Computed values

Compound	System	Functional	Remark	Result
standard-density a-SiO$_2$ network prepared by the bond-switch technique	reaction Si-O + HCl → Si-Cl + H-O of one molecule with one Si-O bond, one bond chosen as representative, 1.62 Å long, coordination 4 O at the attacked Si and 2 Si at the leaving O, angle at that O 156°	r2SCAN on r2SCAN+rVV10 geometries	barely checked against measurements; the glass is a bond-switching model; probably about 0.2 eV too low, to judge by coupled cluster on molecules; the attacked bond doesn't fully break	TS energy (relative to the isolated molecule and bare glass) 1.98 eV; activation energy E$_a$ from the lowest-energy pre-reaction state at the bond 2.15 eV
a-Si:H supercell of composition H$_{12}$Si$_{108}$ (hydrogen atomic fraction 10%)	reaction Si-Si + HBr → Si-Br + H-Si of one molecule with one Si-Si bond, local geometry of one bond chosen for a low-lying saddle point: length 2.43 Å, target Si attached to 4 Si, departing Si attached to 4 Si at 94°, 104° and 126° relative to the bond	PBE0-D3(BJ) on r2SCAN+rVV10 geometries	barely checked against measurements; a learned potential made the glass; some cells of the glass have a lower form; probably about 0.2 eV too low, to judge by coupled cluster on molecules	TS energy (relative to the isolated molecule and bare glass) -0.07 eV
glassy GeSe$_2$	reaction Ge-Se + H2S → Ge-SH + H-Se of one molecule with one Ge-Se bond, site-averaged over 3 representative bonds	rev-vdW-DF2 on r2SCAN+rVV10 geometries	barely checked against measurements; a learned potential made the glass; probably about 0.2 eV too low, to judge by coupled cluster on molecules; at some sites it includes a lasting rearrangement of the glass	TS energy (relative to the isolated molecule and bare glass) 1.03 eV
glassy Si$_4$O$_5$N$_2$	reaction Si-O + H2 → Si-H + H-O of one molecule with one Si-O bond, scission of a representative 1.65 Å bond, with 2 O and 2 N around the attacked silicon and 2 Si subtending 139° at the leaving oxygen	r2SCAN on r2SCAN+rVV10 geometries	barely checked against measurements; a learned potential made the glass; probably about 0.2 eV too low, to judge by coupled cluster on molecules; the highest of 2 saddles	TS energy (relative to the isolated molecule and bare glass) 2.77 eV; activation energy E$_a$ from the lowest-energy pre-reaction state at the bond 2.54 eV